First-principles data

Task: estimate the HSE06 ΔSCF on r²SCAN+rVV10 geometries result for a surface Si atom (bonded to 3 Si, and to O of the adsorbate; 0.4 Å below the adsorbate-free surface's top heavy atom) beside intact adsorbed CO2 on bare (100)-oriented silicon surface with asymmetric dimers in a primitive (2×2) pattern (adsorption density 0.85 nm⁻²).
Answer: Si 2p3/2 XPS binding energy referred to the vacuum level of the surface before adsorption and calibrated to a single measured peak 104.78 eV and Si 2p3/2 relative binding energy (substrate line set to zero) 0.48 eV

Q: What does r²SCAN ΔSCF on r²SCAN+rVV10 geometries give for a surface Si atom (bonded to 4 O; 3.0 Å below the surface's top heavy atom; one of 7 alike) of α-quartz SiO2(0001) with 9.7 F per nm² (remark: its lab check passed, but had no case like this)?
A: The Si 2p3/2 XPS binding energy on the vacuum scale with single-line experimental calibration is 109.80 eV, the Si 2p3/2 relative binding energy (substrate line set to zero) is 0.12 eV, the initial-state part of BE(Si 2p3/2) − BE(substrate Si 2p3/2) is 0.01 eV and the core-hole screening contribution to the Si 2p3/2 BE shift relative to the substrate signal is 0.11 eV.